Within r2SCAN ΔSCF on r2SCAN+rVV10 geometries, a surface In atom (bonded to 4 O, and to Cl of the adsorbate; 1.4 Å below the adsorbate-free surface's top heavy atom) beside intact adsorbed InCl3 on amorphous InGaZnO4 with 6.9 OH per nm² (coverage 0.86 per nm²) (remark: its lab check passed, but had no case like this; one small patch, and a learned potential made the glass; the surface is metastable, as it has a lower form; partly dissociated, with a bond stretched by over 18%; its calibration, in a metal, may not carry over; a bond of the surface opens) is found to have a core-level In 3d5/2 binding energy (from the vacuum level of the adsorbate-free surface, calibrated to one measured line) of 449.75 eV.

Within GGA-PBEsol, Zn-doped Σ19 (116)[1-10] symmetric tilt grain boundary in bcc Mo (one impurity atom per 0.61 nm²) (remark: only its sign in r2SCAN was checked against measurements) is found to have a Rice-Wang change in the work of separation per solute atom (negative if embrittling) (solute at its most stable site on either fracture surface) of -0.82 eV.

Within PW6B95-D3(BJ)//ωB97X-D3(BJ), the entrance-channel complex of the gas-phase ScCl3 + SiCl3 → ScCl2 + SiCl4 abstraction (spin doublet) (remark: not checked against measurements) is found to have an enthalpy at 298 K relative to the separated reactants of -67.7 kJ/mol.

Re on the In site (ReIn) in zinc-blende indium phosphide (No. 216) was studied in r2SCAN+rVV10, where its distance from the Re atom to its nearest neighbour, P (charge +2) equals 2.31 Å, its displacement of the Re atom from the lattice site (charge +2) equals 0.03 Å, its distance from the Re atom to its nearest neighbour, P (charge +1) equals 2.32 Å, its displacement of the Re atom from the lattice site (charge +1) equals 0.03 Å, its distance from the Re atom to its nearest neighbour, P (charge 0) equals 2.31 Å and its displacement of the Re atom from the lattice site (charge 0) equals 0.02 Å.

Within LC-ωPBE-D3(BJ)/SMD//B3LYP-D4, the formation of [In(OH)4]⁻ and NH3 from [In(OH)3(NH2)]⁻ and H2O in aqueous solution (1 molar in pure water, molecules treated as undissociated, explicit solvent omitted) (remark: checked against only a few measurements) is found to have a Gibbs energy of reaction at 25 °C of -47.7 kJ/mol.

a bilayer of α-In2Se3-type Ga2Se3 (fourfold side down) in AbBcA AbBcA stacking (sites lettered from the bottom, anions in capitals) was studied in r2SCAN+rVV10 (remark: not checked against measurements), where its energy relative to AbBcA BcCaB stacking equals 77.58 meV per unit cell, its interlayer spacing between the facing atomic planes equals 3.954 Å and its electrostatic potential step (vacuum above minus below) equals -2515.4 mV.

Within PBEsol on HSE06 geometries, an O vacancy (charge +2; 0.4 Å into the amorphous Si3N4 from the interface; nearest its centre are Si at 2.2 Å, O at 2.3 Å and N at 2.6 Å) in a stack of Si3N4 with an overlayer of SiO2 (remark: atoms' shifts narrowly missed their lab check; one small model of the interface) is found to have an initial-state Si 2p binding-energy shift caused by the defect (one atom 2.2 Å from the defect's centre) of 2.44 eV, an initial-state O 1s binding-energy shift caused by the defect (one atom 2.3 Å from the defect's centre) of 2.44 eV, an initial-state N 1s binding-energy shift caused by the defect (one atom 2.6 Å from the defect's centre) of 1.32 eV, an initial-state Si 2p binding-energy shift caused by the defect (one atom 2.7 Å from the defect's centre) of 1.45 eV, an initial-state N 1s binding-energy shift caused by the defect (one atom 2.7 Å from the defect's centre) of 1.19 eV and an initial-state O 1s binding-energy shift caused by the defect (one atom 2.8 Å from the defect's centre) of 2.27 eV.

Within transition-state theory on optB88-vdW//r2SCAN+rVV10, the reaction O-H* + Hf(NMe2)4 → O-Hf(NMe2)3* + HNMe2 (Hf(NMe2)4 = tetrakis(dimethylamido)hafnium) at a full inhibitor layer of butanoic acid (bound by nPrCOOH + OH* → C4H7O2* + H2O; 3.4 per nm²) on amorphous SiO2 with 4.1 OH/nm² (1.45 nm² slab cell, gas phase at 10 Pa) (remark: not checked against measurements; an unconfirmed saddle; one patch of a glass that a learned potential made; the slab has a lower form; with estimated vibrations) is found to have a log10 of the net rate per site in s⁻¹, ignoring competing reactions (150 °C) of -7.6, a log10 of the net rate per site in s⁻¹, ignoring competing reactions (250 °C) of -7.2 and a log10 of the net rate per site in s⁻¹, ignoring competing reactions (350 °C) of -6.9.

gaseous As(O)H (name: hydridooxoarsenic) was studied in ωB97M-V without VV10//ωB97X-D3(BJ) (remark: not checked against measurements), where its mean static electronic polarizability equals 4.88 Å³.

the process Mo(NH3)F2(a) → Mo(NH2)(HF)F(a) on a β-Mo2N(001) slab terminated by Mo/N was studied in rev-vdW-DF2 (remark: this method puts whole depositions too far uphill), where its reaction energy (each species adsorbed separately) equals 0.90 eV.

Within r²SCAN, polar orthorhombic (Pca21) ZrO2 with In on 6.25% of the cation sites and compensating vacancies on 1.56% of the O sites (coherently strained (111) film, -2% biaxial, disorder represented by one Zr30In2O63 quasirandom cell, single ferroelectric domain, 1-axis long, 3-axis parallel to the fluorite-referenced polarization) (remark: not checked against measurements) is found to have a piezoelectric constant d33,f of a clamped film (along its normal) of -4.10 pm/V.

Within transition-state theory on r2SCAN+rVV10, the reaction HfCp(NMe2)3 → C11H22HfN3* + H* (by C-H scission; HfCp(NMe2)3 = (cyclopentadienyl)tris(dimethylamido)hafnium) at a full inhibitor layer of ethanol (bound by EtOH → C2H5O* + ½ H2; 6.7 per nm²) on bare W(110) surface (1.48 nm² slab cell, gas phase at 10 Pa) (remark: not checked against measurements; a product has no bond to the surface, and might desorb; an unconfirmed saddle; assumes that the H is carried off; with estimated vibrations) is found to have a log10 of the net rate per site in s⁻¹, ignoring competing reactions (150 °C) of -26.4, a log10 of the net rate per site in s⁻¹, ignoring competing reactions (250 °C) of -22.7 and a log10 of the net rate per site in s⁻¹, ignoring competing reactions (350 °C) of -20.2.

gaseous Hf(SMe)4 (name: tetrakis(methanethiolato)hafnium) was studied in ωB97M-V//ωB97X-D3(BJ), where its S 3p share of the orbital emptied by vertical ionization equals 89 %, its H 1s share of the orbital emptied by vertical ionization equals 5 % and its root-mean-square radius of the orbital emptied by vertical ionization equals 2.4 Å.

the first intermediate in the aqueous oxidation of the Si-H bond of Si(GeH3)2(OH)-H (a cluster model of SiGe) by peracetic acid (3 further explicit waters, etchant at 1 mol/L, multistep oxidation; at this point: adduct) was studied in ωB97M-V/SMD//B3LYP-D4, where its Si-H Wiberg bond order (bond to the leaving group) equals 0.89, its intrinsic atomic orbital charge on the central Si equals 0.81 e and its intrinsic atomic orbital charge on the leaving H equals -0.18 e.

the aqueous cleavage of the Si-Si bond of SiH(SiH3)2-SiH3 (a cluster model of silicon) by HF2⁻ with NH4⁺ (3 further explicit waters, etchant at 1 mol/L, its parts already together, associative path) was studied in r2SCAN-D4/SMD//B3LYP-D4 (remark: this method missed its lab check), where its Gibbs energy of the reactant complex relative to the separated reactants (25 °C) equals 27.8 kJ/mol, its Gibbs energy of the first transition state relative to the separated reactants (Si-F forms, 25 °C) equals 86.8 kJ/mol, its Gibbs energy of the intermediate relative to the separated reactants (adduct, 25 °C) equals 71.7 kJ/mol, its Gibbs energy of the second transition state relative to the separated reactants (Si-Si breaks and 2 H transfers, 25 °C) equals 120.6 kJ/mol and its Gibbs energy of the product complex relative to the separated reactants (25 °C) equals -26.2 kJ/mol.

the reaction Ta(CH3NCH2)(N(CH3)2)* → Ta(N(CH3)2)* + CH3NCH2* on Al-terminated Al3Ta(110) was studied in harmonic transition-state theory on RPBE//rev-vdW-DF2 (remark: a much lower path may exist), where its log10 of the forward rate constant in s⁻¹ (200 °C) equals -5.7, its log10 of the forward rate constant in s⁻¹ (300 °C) equals -2.3, its log10 of the forward rate constant in s⁻¹ (400 °C) equals 0.0 and its log10 of the backward rate constant in s⁻¹ (300 °C, per site at unit coverages) equals 5.6.

V in place of Nb at the 180° domain wall on (11-20) in R3c LiNbO3 (the Y wall, charge 0, defect at (0, 0, 0) of the non-polar parent's rhombohedral cell, one defect per 82 Å² of wall) was studied in LDA on r2SCAN+rVV10 geometries (remark: not checked against measurements), where its barrier for the wall to step through the defect (easier direction) equals 0.211 eV, its barrier for the wall to step through the defect (harder direction) equals 0.212 eV, its highest overall climb for the wall to pass the defect (easier direction) equals 0.323 eV, its highest overall climb for the wall to pass the defect (harder direction) equals 0.327 eV and its barrier for the same area of wall without the defect equals 0.141 eV.

An In atom (neighbours O at 2.15, 2.15, 2.20 and 2.48 Å; nearest metal Zn at 2.93 Å; 3.68 Å from the defect) with the most spin in its sphere at an O vacancy holding one H (charge 0; as H on metal; the missing O was bonded to 3 In and 1 Zn; nearest metals Zn at 1.6 Å, In at 2.1 Å, In at 2.2 Å, In at 3.6 Å and In at 3.6 Å) in amorphous In-Ga-Zn-O (In:Ga:Zn = 4:1:1) was studied in LAK on r2SCAN geometries (remark: not checked against measurements; a learned potential made the glass; the isotropic part lacks core polarization; this form is never the stable one in HSE06), where its isotropic ¹¹⁵In hyperfine coupling equals 4881 MHz, its principal ¹¹⁵In hyperfine value (smallest in size) equals 4779 MHz, its principal ¹¹⁵In hyperfine value (middle in size) equals 4781 MHz and its principal ¹¹⁵In hyperfine value (largest in size) equals 5081 MHz.

Within GGA-PBEsol, perovskite (SrTiO3)_4 containing 1 substitutional Si at Ti positions (P4/m structure at its equilibrium lattice parameters) (remark: not checked against measurements) is found to have a lowest zone-center optical phonon (20-atom cell, no LO-TO splitting) of 93 cm-1 and a highest zone-center optical phonon (20-atom cell, no LO-TO splitting) of 846 cm-1.

an isolated pair of neutral Na and Nb atoms (lowest electronic state found, spin-unrestricted) was studied in scalar-relativistic r2SCAN, where its net number of unpaired spins (0.5 Å apart) equals 2, its net number of unpaired spins (0.6 Å apart) equals 0.00, its net number of unpaired spins (0.7 Å apart) equals 0.00, its net number of unpaired spins (0.8 Å apart) equals 0.00, its net number of unpaired spins (0.9 Å apart) equals 0.00 and its net number of unpaired spins (1 Å apart) equals 0.00.

A freestanding 1.04 nm (100) film of cubic ruthenium aluminide (No. 221) (conduction along [010] at 300 K, ordered array of 5.6 chlorine adatoms per nm² on the upper face of 7 atomic layers ending in aluminum on both sides) was studied in RPBE on rescaled r2SCAN geometries (remark: not checked against measurements), where its ballistic conductance per width equals 10.3 G₀/nm, its ballistic conductance per cross-sectional area equals 0.754 ×10¹⁵ S/m², its ratio to the bulk's ballistic conductance per area equals 0.608, its ratio to the bulk's conductivity (at the same constant relaxation time) equals 0.475 and its ratio to the clean film's ballistic conductance (along the same crystal direction) equals 1.01.

the reactant complex of the gas-phase oxidative addition MoCp(CO)(NO) + CH3OH → MoH(CH3O)Cp(CO)(NO) (multiplicity: singlet) was studied in r2SCAN-D4//ωB97X-D3(BJ) (ωB97X-V for some structures) (remark: not checked against measurements), where its enthalpy at 298 K relative to the separated reactants equals -108.3 kJ/mol.

The initial uptake of (cyclopentadienyl)trimethoxohafnium with no inhibitor on model native CuO_x surface (Cu2O(100), 5.6 bridge-bonded OH per nm²) relative to an amorphous SiO2 surface (4.1 OH per nm²) (partial pressure of the precursor: 10 Pa) was studied in transition-state theory on r2SCAN+rVV10 (no better than guessing on published processes) (remark: this method missed its lab check on sticking probabilities; first steps on ideal surfaces, not a film's selectivity; one patch of a glass that a learned potential made; the slab has a lower form; this approach missed its lab check on selectivity), where its log10 of the uptake rate on oxidised Cu over that on SiO2 (150 °C) equals 0.0, its log10 of the uptake rate on oxidised Cu over that on SiO2 (250 °C) equals 0.0 and its log10 of the uptake rate on oxidised Cu over that on SiO2 (350 °C) equals 0.5.

Within PBE0-D3(BJ), the gas-phase reaction AlH(CH3)F → Al(CH3) + HF is found to have a magnitude of the transition state's imaginary frequency of 1244 cm-1, a Al-F distance in the transition state (breaking bond) of 1.941 Å, a Al-H distance in the transition state (breaking bond) of 1.74 Å and a F-H distance in the transition state (forming bond) of 1.184 Å.

tetragonal (P42/nmc) Hf0.5Zr0.5O2 with Al on 6.25% of the cation sites and compensating vacancies on 1.56% of the O sites (clamped to the polar phase's (111) plane at +1% biaxial strain, in its own lowest orientation, one quasi-random Hf15Zr15Al2O63 cell) was studied in r2SCAN+rVV10 (remark: the tetragonal cell is distorted, and is tetragonal only on average), where its mean Bader charge of Al equals 2.58 e, its mean Bader charge of Hf equals 2.72 e, its mean Bader charge of Zr equals 2.70 e and its mean Bader charge of O equals -1.37 e.

Within r2SCAN+rVV10, a parallel bilayer of H-MoTe2 with its upper layer shifted 5/12 of the cell's long diagonal from AbA AbA stacking (under a vertical pressure of 4 GPa, sites lettered from the bottom, anions in capitals, AbA BcB is at 1/3) (remark: not checked against measurements) is found to have an energy (enthalpy) relative to AbA BcB stacking of 29.19 meV per unit cell, an interlayer spacing between the facing atomic planes of 3.202 Å and an electrostatic potential step (vacuum above minus below) of -69.0 mV.

polar orthorhombic (Pca2_1) ZrO2, Ge on 3.12% of cation sites, uncompensated O vacancies on 1.56% of O sites (stress-free, one Zr31GeO63 SQS, homogeneous ferroelectric reversal, oxygen shifting across the cation planes via the Pbcm phase) was studied in HSE06 on r2SCAN+rVV10 geometries, where its computed band gap (at the transition state) equals 3.77 eV.

Ga-doped monoclinic ZrO2 (P21/c) with Ga on 6.25% of cation sites and charge-compensating vacancies on 1.56% of O sites (film constrained in plane to the (111) net of the polar phase, biaxially strained by +2%, own lowest-energy orientation, alloy modeled by one Zr30Ga2O63 SQS) was studied in GGA-PBEsol (remark: not checked against measurements), where its mean optical permittivity equals 5.41.

Cl atom adsorption on the (100) surface of cubic copper (No. 225) (step-site Cl bonded to 2 edge plus 2 terrace Cu neighbors, non-reconstructed (9 -1 1) slab, steps ∥ [011], 11.4 Å terraces, 7.6 Å of step per adsorbate) was studied in r2SCAN+rVV10 on rescaled PBEsol geometries (remark: not checked against measurements), where its energy relative to its best terrace site equals -0.04 eV.

The etch step (*Ge)SiHF2 + HF(g) → *GeH + SiHF3(g) (HF breaking the last Si-Ge back bond) on Ge(111):H (1 H per top Ge) (periodic slab with a lateral area of 1.25 nm²) was studied in r2SCAN+rVV10, where its length of the new Ge-H bond in the product equals 1.54 Å.

An interstitial Ag atom (Ag_{i}) in silicon-I (1×10²⁰ cm⁻³ of defects in the +1 charge state, neglecting phonon-carrier scattering) was studied in PBEsol (partly with r2SCAN force constants) + T-matrix and Boltzmann transport (remark: the same calculation in r2SCAN missed its lab check on dopants that give free carriers), where its lattice thermal conductivity at 300 K (with only the defect's force-constant change, as if it had no mass) equals 98.8 W/(m K).

Within B2GP-PLYP-D3(BJ)//ωB97X-D3(BJ), the gas-phase dissociative electron attachment e⁻ + ZnBrI → ZnI⁻ + Br (remark: not checked against measurements) is found to have a thermochemical threshold energy at 0 K of 1.46 eV.